Relaxed structures from a DFT study of HNMe2 adsorbed on bare amorphous HfO2

They can include metastable forms and reference structures, such as a clean host or a free molecule. Learned potentials proposed many of the starting structures, and made any amorphous part.

A slab (C2H13Hf28NO59), relaxed in r2SCAN+rVV10 with the first 49 atoms held:
103
Lattice="11.0452 0 0 -0.3012 10.8186 0 0 0 32" pbc="T T F"
H 3.936 6.808 5
O 4.146 7.473 5.655
H 0.503 1.544 6.021
H 2.618 3.776 6.006
O 1.034 0.885 6.479
O 1.971 3.436 6.627
H 6.892 8.544 6.691
O 1.544 9.102 6.869
O 9.528 8.735 7.066
Hf 3.057 7.979 7.209
H 4.377 10.627 7.22
O 2.018 6.307 7.3
O 4.565 9.685 7.311
O 6.901 8.257 7.61
Hf -0.088 9.996 7.559
O 10.165 4.413 7.75
Hf 2.333 1.742 7.914
O 4.261 1.958 7.916
Hf 1.026 4.792 7.981
H 6.879 6.044 7.958
O 9.872 0.572 8.287
O 6.962 5.309 8.578
O 7.571 2.533 8.751
Hf 8.725 8.243 8.782
O 1.72 0.124 8.932
Hf 5.617 9.168 9.042
O 1.548 3.061 9.13
Hf 8.717 4.309 9.109
O 3.958 7.954 9.117
Hf 5.618 2.347 9.356
O 9.403 6.454 9.389
O 10.53 9.066 9.431
O 5.564 0.263 9.567
Hf 8.797 1.012 9.78
O 7.66 9.826 9.836
O 0.983 5.385 9.872
O 5.046 4.194 9.951
O 6.887 7.56 9.973
O 9.74 2.813 10.215
Hf 6.206 5.764 10.69
O 1.466 8.172 10.661
Hf 0.733 10.249 10.7
Hf -0.152 6.857 10.828
Hf 0.517 3.438 10.92
O 7.726 4.499 10.956
O 4.279 2.079 11.061
O 6.846 1.814 11.203
Hf 3.387 7.977 11.179
O 5.192 9.052 11.168
O 9.951 0.194 11.286
O 4.153 6.13 11.335
O 1.001 1.502 11.384
O 2.824 10.178 11.516
Hf 5.112 0.286 11.636
O 10.304 5.052 11.602
Hf 3.985 3.961 11.727
O 9.41 8.085 11.832
Hf 7.375 8.721 11.751
O 2.013 4.163 12.172
O 6.75 6.89 12.413
Hf 7.427 3.093 12.642
O 5.738 4.42 12.64
O 6.66 10.447 12.576
O 0.465 9.938 12.748
O 0.478 6.831 12.935
Hf 10.75 1.043 13.03
O -0.064 3.134 13.191
O 3.069 8.118 13.282
O 8.757 1.664 13.403
O 4.428 0.298 13.512
O 3.778 2.93 13.537
Hf 10.356 5.142 13.589
O 8.376 4.698 13.686
Hf 10.237 8.568 13.785
O 7.904 8.664 13.937
Hf 2.301 10.149 13.875
Hf 1.912 3.318 14.038
O 1.547 1.271 14.137
O 6.292 2.442 14.197
Hf 7.546 6.507 14.194
Hf 7.634 10.782 14.266
Hf 2.039 6.805 14.399
O 9.662 10.449 14.437
O 3.387 5.261 14.483
O 9.545 6.778 14.646
Hf 5.073 4.12 14.77
O 0.958 8.571 14.848
O 0.889 4.966 14.855
Hf 4.902 1.01 15.33
O 6.253 5.677 15.348
O 6.626 0.101 15.701
O 3.125 10.501 15.676
O 4.467 2.809 16.127
H 4.721 7.221 16.419
H 2.651 8.43 16.468
N 2.625 7.407 16.555
C 3.918 6.966 17.105
H 0.589 7.48 17.086
H 3.907 5.883 17.23
H 1.435 5.985 17.549
C 1.518 7.069 17.476
H 4.099 7.434 18.078
H 1.706 7.481 18.471

A slab (C2H13Hf28NO59), relaxed in r2SCAN+rVV10 with the first 49 atoms held:
103
Lattice="11.0452 0 0 -0.3012 10.8186 0 0 0 32" pbc="T T F"
H 3.936 6.808 5
O 4.146 7.473 5.655
H 0.503 1.544 6.021
H 2.618 3.776 6.006
O 1.034 0.885 6.479
O 1.971 3.436 6.627
H 6.892 8.544 6.691
O 1.544 9.102 6.869
O 9.528 8.735 7.066
Hf 3.057 7.979 7.209
H 4.377 10.627 7.22
O 2.018 6.307 7.3
O 4.565 9.685 7.311
O 6.901 8.257 7.61
Hf -0.088 9.996 7.559
O 10.165 4.413 7.75
Hf 2.333 1.742 7.914
O 4.261 1.958 7.916
Hf 1.026 4.792 7.981
H 6.879 6.044 7.958
O 9.872 0.572 8.287
O 6.962 5.309 8.578
O 7.571 2.533 8.751
Hf 8.725 8.243 8.782
O 1.72 0.124 8.932
Hf 5.617 9.168 9.042
O 1.548 3.061 9.13
Hf 8.717 4.309 9.109
O 3.958 7.954 9.117
Hf 5.618 2.347 9.356
O 9.403 6.454 9.389
O 10.53 9.066 9.431
O 5.564 0.263 9.567
Hf 8.797 1.012 9.78
O 7.66 9.826 9.836
O 0.983 5.385 9.872
O 5.046 4.194 9.951
O 6.887 7.56 9.973
O 9.74 2.813 10.215
Hf 6.206 5.764 10.69
O 1.466 8.172 10.661
Hf 0.733 10.249 10.7
Hf -0.152 6.857 10.828
Hf 0.517 3.438 10.92
O 7.726 4.499 10.956
O 4.279 2.079 11.061
O 6.846 1.814 11.203
Hf 3.387 7.977 11.179
O 5.192 9.052 11.168
O 9.951 0.194 11.286
O 4.153 6.13 11.335
O 1.001 1.502 11.384
O 2.824 10.178 11.517
Hf 5.112 0.286 11.636
O 10.304 5.052 11.602
Hf 3.985 3.961 11.727
O 9.41 8.084 11.832
Hf 7.375 8.72 11.751
O 2.013 4.163 12.172
O 6.749 6.89 12.413
Hf 7.427 3.093 12.642
O 5.738 4.42 12.641
O 6.66 10.446 12.576
O 0.465 9.938 12.749
O 0.479 6.831 12.935
Hf 10.75 1.043 13.03
O -0.063 3.134 13.191
O 3.07 8.118 13.282
O 8.757 1.664 13.402
O 4.428 0.299 13.512
O 3.778 2.931 13.538
Hf 10.357 5.142 13.589
O 8.377 4.697 13.685
Hf 10.237 8.567 13.785
O 7.904 8.663 13.937
Hf 2.301 10.151 13.873
Hf 1.912 3.318 14.039
O 1.547 1.271 14.137
O 6.292 2.44 14.197
Hf 7.547 6.506 14.194
Hf 7.635 10.782 14.266
Hf 2.042 6.806 14.4
O 9.662 10.449 14.436
O 3.387 5.261 14.489
O 9.545 6.777 14.646
Hf 5.073 4.119 14.771
O 0.957 8.57 14.849
O 0.889 4.968 14.855
Hf 4.903 1.009 15.33
O 6.256 5.673 15.348
O 6.626 0.099 15.702
O 3.124 10.501 15.675
O 4.469 2.808 16.128
H 4.745 7.331 16.377
N 2.646 7.432 16.545
H 2.634 8.455 16.455
C 3.964 7.044 17.076
H 0.615 7.422 17.101
H 4 5.962 17.203
C 1.567 7.053 17.481
H 1.53 5.967 17.561
H 4.142 7.523 18.043
H 1.748 7.479 18.471

A slab (C2H13Hf28NO59), relaxed in r2SCAN+rVV10 with the first 49 atoms held:
103
Lattice="11.0452 0 0 -0.3012 10.8186 0 0 0 32" pbc="T T F"
H 3.936 6.808 5
O 4.146 7.473 5.655
H 0.503 1.544 6.021
H 2.618 3.776 6.006
O 1.034 0.885 6.479
O 1.971 3.436 6.627
H 6.892 8.544 6.691
O 1.544 9.102 6.869
O 9.528 8.735 7.066
Hf 3.057 7.979 7.209
H 4.377 10.627 7.22
O 2.018 6.307 7.3
O 4.565 9.685 7.311
O 6.901 8.257 7.61
Hf -0.088 9.996 7.559
O 10.165 4.413 7.75
Hf 2.333 1.742 7.914
O 4.261 1.958 7.916
Hf 1.026 4.792 7.981
H 6.879 6.044 7.958
O 9.872 0.572 8.287
O 6.962 5.309 8.578
O 7.571 2.533 8.751
Hf 8.725 8.243 8.782
O 1.72 0.124 8.932
Hf 5.617 9.168 9.042
O 1.548 3.061 9.13
Hf 8.717 4.309 9.109
O 3.958 7.954 9.117
Hf 5.618 2.347 9.356
O 9.403 6.454 9.389
O 10.53 9.066 9.431
O 5.564 0.263 9.567
Hf 8.797 1.012 9.78
O 7.66 9.826 9.836
O 0.983 5.385 9.872
O 5.046 4.194 9.951
O 6.887 7.56 9.973
O 9.74 2.813 10.215
Hf 6.206 5.764 10.69
O 1.466 8.172 10.661
Hf 0.733 10.249 10.7
Hf -0.152 6.857 10.828
Hf 0.517 3.438 10.92
O 7.726 4.499 10.956
O 4.279 2.079 11.061
O 6.846 1.814 11.203
Hf 3.387 7.977 11.179
O 5.192 9.052 11.168
O 9.952 0.194 11.285
O 4.153 6.13 11.336
O 1.001 1.503 11.384
O 2.824 10.178 11.518
Hf 5.114 0.287 11.636
O 10.304 5.052 11.601
Hf 3.985 3.961 11.727
O 9.409 8.084 11.831
Hf 7.375 8.72 11.752
O 2.013 4.165 12.173
O 6.748 6.889 12.413
Hf 7.427 3.092 12.642
O 5.738 4.419 12.642
O 6.66 10.446 12.576
O 0.465 9.937 12.749
O 0.478 6.833 12.934
Hf 10.75 1.043 13.03
O -0.062 3.135 13.192
O 3.069 8.119 13.281
O 8.757 1.663 13.402
O 4.427 0.301 13.511
O 3.777 2.933 13.538
Hf 10.359 5.144 13.589
O 8.378 4.696 13.683
Hf 10.236 8.566 13.786
O 7.903 8.663 13.938
Hf 2.3 10.153 13.869
Hf 1.912 3.32 14.04
O 1.548 1.271 14.137
O 6.292 2.437 14.197
Hf 7.547 6.503 14.194
Hf 7.635 10.781 14.267
Hf 2.045 6.81 14.402
O 9.662 10.449 14.436
O 3.389 5.262 14.497
O 9.544 6.776 14.646
Hf 5.073 4.117 14.772
O 0.89 4.97 14.855
O 0.953 8.569 14.851
Hf 4.904 1.007 15.331
O 6.261 5.666 15.349
O 6.626 0.095 15.703
O 3.124 10.498 15.673
O 4.47 2.804 16.129
H 4.777 7.495 16.289
H 2.62 8.498 16.43
N 2.686 7.477 16.523
C 4.039 7.168 17.015
H 4.142 6.092 17.149
H 0.674 7.354 17.132
C 1.656 7.045 17.489
H 1.684 5.959 17.579
H 4.22 7.667 17.971
H 1.836 7.489 18.472

A slab (C2H13Hf28NO59), relaxed in r2SCAN+rVV10 with the first 49 atoms held:
103
Lattice="11.0452 0 0 -0.3012 10.8186 0 0 0 32" pbc="T T F"
H 3.936 6.808 5
O 4.146 7.473 5.655
H 0.503 1.544 6.021
H 2.618 3.776 6.006
O 1.034 0.885 6.479
O 1.971 3.436 6.627
H 6.892 8.544 6.691
O 1.544 9.102 6.869
O 9.528 8.735 7.066
Hf 3.057 7.979 7.209
H 4.377 10.627 7.22
O 2.018 6.307 7.3
O 4.565 9.685 7.311
O 6.901 8.257 7.61
Hf -0.088 9.996 7.559
O 10.165 4.413 7.75
Hf 2.333 1.742 7.914
O 4.261 1.958 7.916
Hf 1.026 4.792 7.981
H 6.879 6.044 7.958
O 9.872 0.572 8.287
O 6.962 5.309 8.578
O 7.571 2.533 8.751
Hf 8.725 8.243 8.782
O 1.72 0.124 8.932
Hf 5.617 9.168 9.042
O 1.548 3.061 9.13
Hf 8.717 4.309 9.109
O 3.958 7.954 9.117
Hf 5.618 2.347 9.356
O 9.403 6.454 9.389
O 10.53 9.066 9.431
O 5.564 0.263 9.567
Hf 8.797 1.012 9.78
O 7.66 9.826 9.836
O 0.983 5.385 9.872
O 5.046 4.194 9.951
O 6.887 7.56 9.973
O 9.74 2.813 10.215
Hf 6.206 5.764 10.69
O 1.466 8.172 10.661
Hf 0.733 10.249 10.7
Hf -0.152 6.857 10.828
Hf 0.517 3.438 10.92
O 7.726 4.499 10.956
O 4.279 2.079 11.061
O 6.846 1.814 11.203
Hf 3.387 7.977 11.179
O 5.192 9.052 11.168
O 9.947 0.187 11.287
O 4.153 6.13 11.331
O 0.996 1.499 11.379
O 2.824 10.183 11.498
Hf 5.103 0.28 11.632
O 10.301 5.055 11.603
Hf 3.989 3.958 11.729
Hf 7.378 8.724 11.75
O 9.418 8.086 11.847
O 2.017 4.152 12.165
O 6.758 6.893 12.414
Hf 7.43 3.096 12.637
O 5.742 4.429 12.631
O 6.664 10.444 12.575
O 0.47 9.934 12.756
O 0.479 6.822 12.938
Hf 10.742 1.039 13.026
O -0.075 3.131 13.172
O 3.074 8.134 13.284
O 8.749 1.66 13.408
O 4.444 0.279 13.51
O 3.785 2.916 13.549
Hf 10.346 5.132 13.59
O 8.366 4.705 13.7
Hf 10.247 8.573 13.796
O 7.909 8.665 13.946
Hf 2.309 10.158 13.899
Hf 1.908 3.304 14.024
O 1.529 1.274 14.124
O 6.293 2.478 14.196
Hf 7.548 6.529 14.201
Hf 7.628 10.78 14.271
O 3.393 5.276 14.43
Hf 2.016 6.804 14.373
O 9.663 10.447 14.443
O 9.555 6.78 14.652
Hf 5.077 4.165 14.757
O 0.883 4.937 14.846
O 0.996 8.565 14.867
Hf 4.899 1.08 15.306
O 6.228 5.735 15.353
O 6.608 0.134 15.689
O 3.09 10.635 15.677
O 4.477 2.878 16.131
H 4.465 7.202 16.342
N 2.412 6.808 16.638
H 3.453 8.638 16.687
H 2.613 5.826 16.816
C 3.635 7.59 16.936
H 0.402 6.634 17.233
H 1.083 8.268 17.318
C 1.285 7.215 17.498
H 3.893 7.512 17.996
H 1.529 7.056 18.552
